DFT results

## VNiP in #62
DFT (r2SCAN) results
average volume per atom: 11.7 A^3/atom

## Na4P2Se6 in C2/m
the study of doping limits (r2SCAN+rVV10, against HSE06's band edges) results
p-type doping limit above the VBM: 0.59 eV
n-type doping limit below the conduction band minimum: 0.63 eV
minimum of the electron and hole doping limits: 0.59 eV